Simulation summary

Within r2SCAN+rVV10, Hg2GeSe4 (#121) is found to have a DOS effective mass of electrons mde of 0.13 m_0, a m*e along the lightest axis of 0.10 m_0, a maximum directional electron effective mass of 0.24 m_0, a CB to CB+1 separation ΔE at the CBM k-point of 1.61 eV, a valence-band DOS effective mass of 1.12 m_0 and a smallest principal effective mass of holes of 0.66 m_0.